DFT results

compound & symmetry & lab value & method & Reuss bulk modulus at 300 K by r2SCAN+U [GPa] \\
\hline
Ni$_{2}$SbAsO$_{6}$ & P$\bar{1}$ & - & r²SCAN+U+rVV10, Reuss's bound at 300 K & 119.7 \\
ilmenite-type manganese metastannate & - & MnSnO3 (perovskite, Pnma): bulk modulus 196 GPa (powder, isothermal, high-pressure phase, extrapolated to zero pressure, K' assumed 4, diamond anvil cell XRD) & r²SCAN+U, Reuss's bound at 300 K & 148.8 \\